{"compound": "a-InGaZnO4 (low density, 4.75 g/cc)", "system": "O atom (neighbours Ga at 1.86 Å (which has 4 O), Ga at 1.88 Å (4 O), In at 2.16 Å (5 O)), non-defective cell, melt-quench realization 2", "method": "LAK ΔSCF on r2SCAN geometries", "remark": "not checked against measurements; a learned potential made the glass", "O 1s chemical shift in binding energy, referenced to the average of all O sites in the defect-free film [eV]": 0.57}